DFT-PBE gives the (110) surface plane of c-BN (film thickness 6.4 Å) an electron affinity of 4.32 eV. Experimentally, BN (cubic, F-43m) has an electron affinity of -0.3 eV.

DFT-PBEsol predicts that the (001) surface of MgO (Fm-3m) (8.4 Å film) has an ionization potential (IP) of 5.28 eV. Experiment gives MgO (Fm-3m) an ionisation energy of 9.1 eV (UPS).

DFT-PBE predicts that gold on the gallium site (Au_Ga) in trigonal SrGaAl2Si (No. 164) (substituted fraction x = 1/8) has a DOS near EF (about ±0.4 eV) of 0.335 states/eV per atom.

DFT-PBE predicts that orthorhombic Rb2MnS2 (No. 72) has a highest spin magnetic moment among all atomic sites of 4.120 μB.

DFT-PBE predicts that the (11-20) surface of PbSnSeTe (R3m) (8.9 Å film) has an ionization potential (IP) of 4.65 eV.

DFT (LDA) gives the (11-20) surface of InGaAs2 (P3m1) (6.2 Å film) an ionization potential (IP) of 5.46 eV.

DFT-PBEsol predicts that monoclinic YAgW2O8 (No. 12) has an atomic volume of 12.5 Å3/atom.

DFT-r2SCAN gives cobalt on the silicon site (Co_Si) (next to 4 Si) in tetragonal ordered Ge0.25Si0.75 (No. 115) (substituted fraction x = 1/24) a substitution energy E_sub of 1.92 eV.

DFT-PBEsol gives monoclinic Pb2SeSO6 (No. 6) a mean nearest-neighbour (NN) distance of sulfur for a coordination number of 3 of 1.545 Å and a mean nearest-neighbour (NN) distance of selenium for a coordination number of 3 of 1.725 Å.

HSE06@PBE gives the (10-10) surface of wurtzite AlSb (P63mc) (11.3 Å film) an electron affinity of 3.57 eV. When AlSb (F-43m) is measured, the electron affinity is 3.64 eV.

DFT-PBE gives orthorhombic ordered Mg0.2Cd0.6Hg0.2Te (No. 44) an orientationally averaged effective hole mass (harmonic average) of 0.148 m_e.

DFT-PBEsol gives the (100) surface plane of tetragonal Sr2TiSnO6 (No. 87) (film thickness 5.6 Å) an average nearest-neighbour interatomic distance of 2.002 Å, a z_max − z_min of the slab's atomic positions of 4.747 Å and a shortest interatomic distance of 1.747 Å.

DFT-r2SCAN gives antimony on the manganese site (Sb_Mn) (site 2 of 2) in monoclinic Ca2Mn3O8 (No. 12) (substituted fraction x = 1/6) (remark: doubtful: it includes the strain energy of another functional's geometry) a substitution energy E_sub of 1.87 eV.

DFT-PBEsol gives the (100) surface plane of orthorhombic ZrPtGe2 (No. 31) (film thickness 8.1 Å) a surface energy γ of 1.37 J m-2.

DFT-PBEsol predicts that cadmium on the bismuth site (Cd_Bi) in a sheet of BiSbTe3 (substituted fraction x = 1/4) (remark: doubtful) has a work function of 5.25 eV.

DFT-PBEsol gives monoclinic MgCd2Te3 (No. 8) a unit cell dimension a of 7.928 Å, a b of 13.73 Å, a c of 4.584 Å, a volumetric mass density of 5.155 g/cm³, an average nearest-neighbour interatomic distance of 2.794 Å and a mean nearest-neighbour (NN) distance of magnesium for a coordination number of 4 of 2.785 Å.